Calculated properties

With r²SCAN+DMFT at 600 K with a fixed double counting, we obtain for Co₅Fe₃ (No. 123) (double counting: fixed, bands: r2scan, kelvin: 600) a thermoelectric power factor S²σ of the paramagnetic phase at 600 K from DMFT of 0.0 μW/(cm K²). With r²SCAN+DMFT at 600 K with a fixed double counting, we obtain for Fe₄GeNi₁₅ (No. 123) (remark: sensitive to the assumed scattering) a thermoelectric power factor S²σ of the paramagnetic phase at 600 K from DMFT of 5.6 μW/(cm K²).